- cubic RuScSrBaO6 [No. 216]: HSE06 (remark: not the ground state) volume 13.0 Å³/atom
- hemusite (MoSnCu6S8), at 8 GPa: PBEsol volume 17.4 Å³/atom
- rhombohedral TiHfCSi [No. 160]: r²SCAN volume 14.3 Å³/atom
- orthorhombic NiVAs [No. 62]: PET-MAD-S 1.6 (machine-learned potential) volume 12.8 Å³/atom